Simulation summary

At the CCSD(T)//ωB97X-D3(BJ) level, the gas-phase dissociative electron attachment e⁻ + MoO2Cl(OMe) → MoOCl(OMe) + O⁻ (remark: not checked against measurements; some of this molecule's thresholds have a large triples correction) shows a thermochemical threshold energy at 0 K of 5.04 eV. At the B2GP-PLYP-D3(BJ)//ωB97X-D3(BJ) level, the vapor-phase elimination of atomic H from AlH2F to give AlHF (remark: not checked against measurements) shows a bond dissociation energy at 0 K of 3.51 eV. At the HISS level, O interstitial in amorphous In2O3 (site relaxing to a peroxide at q = 0, d(O–In) = 2.13, 2.32 Å on the first O and 2.18, 2.20, 2.47 Å on the second) (remark: a learned potential made the glass; not checked against measurements, and a related check on crystals missed; one site in one model) shows a transition level below conduction band (0/-2) of 1.52 eV and a transition level above valence band (0/-2) of 1.32 eV. According to HSE06 (relaxed in HSE06), self-trapped holes (a peroxide at charge +2) in amorphous In-Ga oxide (In:Ga = 1:5) (on atoms within a few Å of an O site at the top of the valence band, originally bonded to Ga at 1.86 Å, In at 2.03 Å, In at 2.13 Å) (remark: a learned potential made the glass; not checked against measurements, and a related check on crystals missed; one site in one model) has an effective correlation energy U of -0.69 eV. At the r²SCAN-D4//ωB97X-D3(BJ) level, the gas-phase dissociative electron attachment e⁻ + WO2(OiPr)2 → WO2(OiPr)⁻ + OiPr (remark: not checked against measurements) shows a thermochemical threshold energy at 0 K of 2.90 eV. According to r²SCAN+rVV10, SiHMe3 adsorbed on bare β-Ga2O3(010) (coverage 0.73 per nm², reacted: split into SiC3H9 (on O) and H (on Ga), 1 Si-H bond opened) (remark: not checked against measurements; the surface is metastable, as it has a lower form; other products may be lower) has a reactive adsorption energy from the gas (negative if exothermic) of -3.05 eV. At the B2GP-PLYP-D3(BJ)//ωB97X-D3(BJ) level, the gas-phase dissociative electron attachment e⁻ + RuCp → Ru⁻ + Cp (remark: not checked against measurements; an atom's spin-orbit lowering may be too small) shows a thermochemical threshold energy at 0 K of 2.57 eV. According to ωB97M-V//r²SCAN+rVV10, BCl3 on the OH/H-terminated Si0.5Ge0.5(100) surface (OH on each dimer's Si, H on its Ge, on alternate sides of the row) (molecularly adsorbed at 0.82 per nm²) (remark: not checked against measurements; one random arrangement of the alloy) has an adsorption energy (negative if bound) of -1.08 eV. At the r²SCAN with HSE06 band edges level, Se replacing O (Se_O) in cubic yttria (remark: an unsure finite-size correction; the host's gap may be too narrow) shows a transition level above valence band (+4/+2) of 1.10 eV and a transition level below conduction band (+4/+2) of 4.56 eV. According to optB88-vdW//rev-vdW-DF2, adsorbed Al(CH3)BrCl on the Al-terminated γ-TiAl(110) surface (remark: the same calculation in rev-vdW-DF2 missed its lab check on binding energies) has a harmonic free energy of adsorption at 10 Pa (200 °C) of -0.42 eV, a harmonic free energy of adsorption at 10 Pa (300 °C) of -0.15 eV and a harmonic free energy of adsorption at 10 Pa (400 °C) of 0.12 eV. At the r²SCAN-D4//PBE0-D3(BJ) level, the gas-phase reaction CuCp2 + H2O → CuCp(OH) + CpH (remark: not checked against measurements; the saddle lies below the separated products; the barrier from the reactants' complex may be much higher) shows an activation enthalpy at 298 K (one step, from separated reactants) of 27.6 kJ/mol. According to r²SCAN with semicore states, an O atom (bonded to 2 In and 2 Zn at 1.94 to 2.36 Å) in amorphous InGaZnO4 of low density (5.53 g/cm³) (defect-free, quenched sample 8) (remark: such values missed their lab check; a learned potential made the glass) has a quadrupole coupling C_Q of ¹⁷O of 1.23 MHz. At the r²SCAN+rVV10 level, one Co atom on free-standing intact monolayer h-BN under 6% biaxial tension (TS for passing through the sheet) shows a deformation energy of the sheet of 5.61 eV. At the transition-state theory on optB88-vdW//r²SCAN+rVV10 level, the reaction C3H9Si* + H2 → C3H10Si + H* at a full inhibitor layer of (dimethylamino)trimethylsilane (bound by SiMe3(NMe2) + H* → SiC3H9* + C2H7N; 3.4 per nm²) on a-TiO2 with an OH site density of 4.1 sites/nm² (1.46 nm² supercell, gas pressure 10 Pa) (remark: r2SCAN+rVV10 missed its lab check on layers' densities and losses; one patch of a glass that a learned potential made; with estimated vibrations) shows a log10 of the net rate per site in s⁻¹, ignoring competing reactions (150 °C) of -23.5, a log10 of the net rate per site in s⁻¹, ignoring competing reactions (250 °C) of -18.6, a log10 of the net rate per site in s⁻¹, ignoring competing reactions (350 °C) of -15.2 and a log10 of the net rate per site in s⁻¹, ignoring competing reactions (450 °C) of -12.7. According to PBE0-D3(BJ) on r²SCAN+rVV10 geometries, the reaction Si-O + HCl → Si-Cl + H-O of one molecule with one Si-O bond in Si22C22O33H66 supercell representing low-k OSG (SiCOH) with one terminal methyl per Si (one site selected for low final-state energy, d(Si–O) = 1.65 Å, ∠Si–O–Si = 128°, attacked Si with 3 O and 1 C neighbors, leaving O with 2 Si) (remark: barely checked against measurements; the glass is a bond-switching model; probably about 0.2 eV too low, to judge by coupled cluster on molecules) has a transition-state energy (relative to the free gas and the empty glass) of 1.08 eV and an activation barrier (from the molecule's lowest state beside the bond) of 1.27 eV. According to r²SCAN+rVV10, an inhibitor layer of butyl(dimethylamino)dimethylsilane (bound by SiMe2(nBu)(NMe2) → SiC8H20N* + ½ H2) on bare Mo(110) (1.54 nm² cell, 0.7 molecules per nm²) has a mean length of the Si-Mo bonds to the surface of 3.18 Å, a mean length of the C-Mo bonds to the surface of 2.39 Å, a mean length of the N-Mo bonds to the surface of 2.38 Å, a mean Bader charge of a molecule's largest adsorbed fragment of -0.68 e and a change in the cell's dipole moment from the uninhibited surface (positive if its positive end points outward) of 0.91 e Å.